Calculated properties

Task: estimate the r²SCAN result for N interstitial at the Si-core 90° Shockley partial dislocation in cubic silicon carbide (SiC) (space group F-43m, #216) (Burgers vector 1/6⟨112⟩, line along ⟨110⟩, glide plane (111), core structure: glide set, with the double-period reconstruction, one defect per 12.3 Å of line).
Answer: shortest interatomic distance from N in the bulk crystal (charge state +1) 1.32 angstrom, Löwdin charge of N in the bulk, charge state +1 -0.62 e and Hirshfeld-projected atomic moment of nitrogen in the bulk for defect charge +1 0.11 Bohr magnetons